We ran r2SCAN+rVV10 on SiAs2S4 (space group C2) and found that its atomic volume is 24.9 A^3/atom.
When ilmenite-type TiSnO3 is calculated with HSE06+D3, the atomic volume is 14.6 A^3/atom.